Q: What does SevenNet-l3i5 (machine-learned potential) give for Hf2CN (space group Pmmm)?
A: The relative energy E_rel (reference: Pm ordering) is -2.149 meV per atom.